Computed values

crystal  symmetry  method  result
Pa3ZrS4  Pm-3m  DFT-r2SCAN  cell volume per atom 20.1 Å³ per atom
KFe2TcS4  Cm, no. 8  a test of r2SCAN+rVV10's magnetic order (no splitting calculated)  mean AM spin splitting at the HSE06 level 0.000 eV